Computed values

Calculations on Tl2TiS4 (space group Pbca) with r2SCAN+rVV10 yield a calculated minimum direct band gap with spin-orbit coupling of 1.42 eV.

With r2SCAN+rVV10, we obtain for K2Sc2SnSe6 (space group C2/m, #12) a calculated minimum direct band gap with spin-orbit coupling of 1.20 eV.

Calculations on K3NaPt2O6 (space group C2/m, #12) with r2SCAN yield a calculated minimum direct band gap with spin-orbit coupling of 1.90 eV.

Calculations on IrSbBr6 (space group C2, #5) with r2SCAN+rVV10 yield a calculated minimum direct band gap with spin-orbit coupling of 1.46 eV.